Ge2Se5 in P2_1/c by r2SCAN+rVV10 -> formation energy -0.22 eV/atom
Ni4Pd11CdSe2 in P4/mmm by r²SCAN -> volume 15.0 Å³/atom